{"compound": "La3MgN", "space_group": "Pmmm", "method": "r2SCAN+rVV10", "optical absorption per unit volume of a small spherical particle in water between 400 and 700 nm [μm²/μm³]": 30, "optical absorption per unit volume of a small spherical particle in water between 700 and 1350 nm [μm²/μm³]": 6.8}
{"compound": "orthorhombic zirconium iron boride ZrFe5B2", "space_group": "Immm, #71", "method": "r2SCAN", "average Bader volume of Zr [Å^3]": 13.2, "average Bader volume of Fe [Å^3]": 11.2, "average Bader volume of B [Å^3]": 10.0}
{"compound": "MnSn3", "space_group": "Cmce", "method": "r2SCAN", "density of states at the Fermi energy including spin-orbit interaction [per eV per atom]": 0.48}
{"compound": "orthorhombic As1 Ca1 Ni1 O5", "space_group": "P212121, #19", "method": "r2SCAN+U", "magnitude of the Ni quadrupole coupling constant [MHz]": 11.6, "highest Ni NQR frequency [MHz]": 6.10, "As-site Vzz [×10²¹ V/m²]": 5.27, "asymmetry parameter η of the As EFG tensor": 0.96, "magnitude of the As quadrupole coupling constant [MHz]": 39.6, "highest As NQR frequency [MHz]": 22.7}
{"compound": "orthorhombic rubidium copper magnesium sulfide RbCuMgS2", "space_group": "Cmme, #67", "method": "r2SCAN+rVV10", "Rb-site Vzz [×10²¹ V/m²]": 2.11, "asymmetry parameter η of the Rb EFG tensor": 0.35, "magnitude of the Rb quadrupole coupling constant [MHz]": 6.81, "highest Rb NQR frequency [MHz]": 3.47, "Cu-site Vzz [×10²¹ V/m²]": -11.3, "asymmetry parameter η of the Cu EFG tensor": 0.36}
{"compound": "tetragonal intermetallic La2ZnIn8", "space_group": "P4/mmm, #123", "method": "r2SCAN", "CIELAB lightness": 88, "a* value": -1, "CIELAB b*": 5, "colour coordinate C* (CIELAB)": 5}
{"compound": "tetragonal intermetallic CoRh6Ir", "space_group": "P4/mmm, #123", "method": "r2SCAN", "net spin moment [μB per atom]": 0.0}
{"compound": "tetragonal magnesium cobalt iron oxide Mg30CoFeO32", "space_group": "P4/mmm, #123", "method": "r2SCAN+U", "heat of formation [eV atom⁻¹]": -2.9}